Computed values

## first transition state in the aqueous cleavage of the Ge-Si bond of GeH(OH)2-SiH3 (a cluster model of SiGe) by F⁻ with NH4⁺, 3 further explicit waters, etchant at 1 mol/L, its parts already together, associative path; at this point: Ge-F forms
ωB97M-V/SMD//B3LYP-D4 results
Wiberg index of the scissile Ge–Si bond to the leaving group: 0.95
intrinsic atomic orbital (IAO) charge on the Ge center: 1.01 e
q_IAO(leaving Si): 0.42 e
Wiberg bond order of the Ge–F bond being formed: 0.08